Computed values

Mo2W (001) surface in Fmmm, 13.3 Å film | DFT (PBE) (remark: doubtful: it includes the strain energy of another functional's geometry) | surface energy 2.96 J/m²